DFT results

[PBEsol] orthorhombic SrNiS₂O (Cmcm, No. 63) (remark: doubtful: the cell and its end members may not have kept one structure): mixing energy relative to SrNiO₃ and SrNiS₃ in the P63/mmc structure = 4.019 meV per atom
[r2SCAN] orthorhombic Sr₂Ni₂S₅O (Amm2, No. 38) (remark: doubtful: the cell and its end members may not have kept one structure): mixing energy relative to SrNiO₃ and SrNiS₃ in the P63/mmc structure = 61.46 meV per atom